First-principles data

When an ordered alloy with C on 1 of 8 Ga sites in GaAs (F-43m) (neutral Ga7CAs8 cell of symmetry F-43m) is calculated with r²SCAN (remark: good to about 1 Å³), the misfit volume per C solute atom with respect to the pure host is -18.6 Å^3.